Simulation summary

## Fe3Mn5Pt8 (space group Amm2, no. 38)
DFT (r2SCAN) results
remark: not the ground state
net spin moment: 2.04 μ_B/atom

## Sr2FeGe2O7 (space group P-421m, no. 113)
PBE+U results
net spin moment: 0.00 μ_B/atom

## CuCoNiAl (space group F-43m, no. 216)
PW91 results
remark: not the ground state
net spin moment: 0.27 μ_B/atom

## spinel cobalt orthosilicate, (110) biaxial strain, ε = +0.8%
DFT (r2SCAN) results
net spin moment: 0.86 μ_B/atom

## full-Heusler MnCo2Ge, cell parameters taken from MnCo2Si
DFT (r2SCAN) results
net spin moment: 1.25 μ_B/atom
observed: unstrained MnCo2Ge (Fm-3m): saturation moment per atom = 1.27 μB (low temperature compared to Tc, SQUID magnetometry)

## K2Ni3ZrF12 (space group R-3m, no. 166)
DFT (r2SCAN) results
net spin moment: 0.11 μ_B/atom

## LiV2O4 (space group Fd-3m, no. 227), -4.5% [001] uniaxial strain
DFT (PBEsol) results
net spin moment: 0.35 μ_B/atom

## TiAl3N4 (space group Pm-3m, no. 221), cell parameters taken from TiGa3N4
DFT (PBEsol) results
net spin moment: 0.00 μ_B/atom

## Sn2FeNbO6 (space group P4/mmm)
DFT (r2SCAN) results
net spin moment: 0.48 μ_B/atom

## V2Mn2Fe11Ge5 (space group R-3m, no. 166)
DFT (PBE) results
net spin moment: 0.60 μ_B/atom

## Sr2TiMnTe6 (space group P-3m1, no. 164)
DFT (PBEsol) results
net spin moment: 0.32 μ_B/atom

## Ba3FeHg10 (space group Pmm2, no. 25)
DFT (PBE) results
net spin moment: 0.14 μ_B/atom